Compound & Case & Method & Remark & Result \\
\hline
α-cristobalite SiO2(101) terminated by 4.9 non-geminal single silanol groups per nm² & reaction O-Ni(iPr-amd)* + H2 → O-NiH* + HiPr-amd (co-reactant's ligand exchange; following O-H* + Ni(iPr-amd)2 → O-Ni(iPr-amd)* + HiPr-amd; the grafted Ni is bonded to one O and one OH of the surface; iPr-amd = N,N'-diisopropylacetamidinato), surface cell area 1.63 nm² & r2SCAN+rVV10 & the reference surface isn't in its lowest form; the reference surface relaxed to a lower form; the saddle may be that of another motion & ΔE_ZPE of the TS with respect to the separated reactants 0.14 eV \\
HfAl2O5 with an amorphous structure & reaction Hf-O + H2 → Hf-H + H-O of one molecule with one Hf-O bond, one scissile bond of 1.93 Å selected for a low-lying transition state, with 7 O around the target Hf and 2 Hf around the leaving O, whose other bond is at 150° to it & r2SCAN+rVV10 & a learned potential made the glass; rough, as the saddle's unstable mode wasn't resolved; the attacked bond doesn't fully break & zero-point energy correction to the transition-state energy relative to the free gas and the empty glass 0.17 eV \\
amorphous ZrSiO4 & reaction Si-O + NH3 → Si-NH2 + H-O of one molecule with one Si-O bond, at one 1.64 Å bond picked as typical, with the attacked Si bonded to 4 O, and the leaving O to 1 Si and 2 Zr at angles of 113° and 132° to the bond & r2SCAN+rVV10 & a learned potential made the glass; other bonds change too; rough, as the saddle's unstable mode wasn't resolved & zero-point energy correction to the transition-state energy relative to the free gas and the empty glass 0.05 eV \\
Si-rich a-SiN:H with 13 at.% H (Si52N56H16 model) & reaction Si-N + HCl → Si-Cl + H-N of one molecule with one Si-N bond, one site selected for a low TS, d(Si–N) = 1.76 Å, neighbors: 3 N + 1 Si (attacked Si), 3 Si (leaving N), ∠Si–N–Si = 106°, 117° from this bond & r2SCAN+rVV10 & the glass is a bond-switching model; the highest of 2 saddles; the attacked bond doesn't fully break & zero-point energy correction to the transition-state energy relative to the free gas and the empty glass 0.00 eV \\